DFT results

## C$_4$H$_{12}$F$_4$O$_2$S$_2$Sn$_2$ (space group P$\bar{1}$, #2), 6 GPa
r2SCAN+D3(BJ) results
remark: without LO-TO splitting
ω$_{max}$(Γ): 3247 cm-1